Simulation summary

PBE+D3(BJ) run on Hf3ZrSSe7 (space group Cm) finished: mean interlayer spacing ⟨d⟩ = 6.040 angstrom